Simulation summary

- Nb-Sn-Pb compound Nb2SnPb3 [Fdd2, No. 43]: PET-MAD-S 1.6 (machine-learned potential) Hill-averaged shear modulus G_H 45.97 GPa, VRH Young's modulus 116.8 GPa, highest zone-center phonon frequency of the computed cell 212.4 cm⁻¹, ΔE_mix vs. Fddd NbSn2 and Fddd NbPb2 2.282 meV atom⁻¹, Poisson's ratio (Voigt–Reuss–Hill average) 0.270, longitudinal acoustic velocity (polycrystalline average) 3.681 km s⁻¹
- potassium lanthanum sulfide(11-20) slab [R-3m, No. 166], 10.6 Å thick film: TASK E_vac − E_VBM 4.4 eV
- NaMoO3F(0 1 0) slab [P2_1/m, No. 11], 3.7 Å thick film: PET-MAD-S 1.6 (machine-learned potential) γ_surf 0.4 J/m2
- Sc2InAlN4 (scandium indium aluminum nitride) [P4/mmm, No. 123], (1 1 0)-oriented surface, 11.1 Å thick film: HSE12 theoretical bandgap energy 1.8 eV
- La-Pt-Ga compound La2PtGa [P2_1/m, No. 11], neutral N(i), vs. pure elements, 32 atoms/cell: r²SCAN E_form -1.6 eV
- Sc-Ti-Fe compound ScTi2Fe3 [P4/mmm, No. 123], W(Ti), site fraction 1/8: BLYP (remark: doubtful: it includes the strain energy of another functional's geometry) substitutional energy 0.4 eV
- Zr-Ni-In compound ZrNi2In5 [C2/m, No. 12], Co(Ni), site fraction 1/8: r²SCAN cell length a 6.126 angstrom, lattice parameter b 6.125 angstrom, lattice parameter c 8.529 angstrom, average distance from the dopant site to its 12 nearest neighbors 2.818 angstrom, change in cell volume per atom -0.052 %
- Co-Pd compound Co4Pd [R-3m, No. 166], (11-20)-oriented surface, 6.3 Å thick film: r²SCAN γ_surf 2.1 J/m2
- CaV2O5 (calcium vanadium oxide) [P2_1/m, No. 11], Sc(Ca), site fraction 1/4: PBEsol+SOC (remark: doubtful) net spin magnetisation per cell 0.012 Bohr magnetons, maximum local spin moment 1.138 Bohr magnetons, largest orbital moment magnitude on any atom 0.017 Bohr magnetons
- Ti-Nb-V-Ir compound TiNbVIr, (110)-oriented slab, thickness ≈ 13 Å, Ru substituted for the outermost Ir: GGA-PBEsol mean nearest-neighbour (NN) spacing 2.580 angstrom, distance between the outermost atomic planes 11.10 angstrom, nearest-neighbor distance between a substituted site and the rest of the film 2.481 angstrom
- copper(III) fluoride, Br(F) in a sheet, site fraction 1/24: r²SCAN (remark: doubtful) E_vac − E_VBM 9.3 eV
- CsIF(1 0 1) slab [I4/mmm, No. 139], 8.5 Å thick film: HSE EA 2.2 eV
- Eu-Cd-Sn compound EuCdSn [P6_3mc, No. 186]: GGA-PBEsol spin polarisation of the electronic states near the Fermi level 93.51 %, maximum local spin moment 6.860 Bohr magnetons
- La-Rh-Ga compound La3Rh4Ga2 [C2/m, No. 12], (0 1 0)-oriented surface, 4.2 Å thick film: HSE E_vac − E_F 3.2 eV
- RbVP2S7 [C2]: r²SCAN maximum local spin moment 1.806 Bohr magnetons
- HfMn2P2 (hafnium manganese phosphide) [I4/mmm, No. 139]: DFT-LDA (remark: without LO-TO splitting) highest-frequency Γ mode without LO–TO splitting 471 cm⁻¹